{"formula": "bare Mo(110)", "case": "Ti atom (in I3Ti; bonded to 3 I, and to 4 Mo of the surface) of reacted TiI4 (split into I3Ti (on Mo) and I (on Mo)), coverage 0.89 per nm²", "xc": "r2SCAN+rVV10", "remark": "other products may be lower", "minimum Ti–I bond length [Å]": 2.82, "longest Ti-I bond distance [Å]": 3.12, "minimum Ti–Mo bond distance to the substrate [Å]": 2.54, "longest Ti–Mo bond length to the surface [Å]": 3.42, "z coordinate relative to the highest non-hydrogen atom of the slab without adsorbate [Å]": 2.0}